Calculated properties

Crystal; Space group; Case; Theory; Result
orthorhombic Fe₃Ti₁₃; No. 38; -; PBEsol+DMFT; largest instantaneous d-shell magnetic moment 1.740 μB
Re5Fe; Cmmm; on the lattice of Mn5Fe; PBEsol+DMFT; "largest instantaneous d-shell magnetic moment 1.812 μB; quasiparticle mass renormalisation 1.218"
monoclinic FeSeO; No. 14; at 5 GPa; PBEsol+DMFT; largest instantaneous d-shell magnetic moment 1.336 μB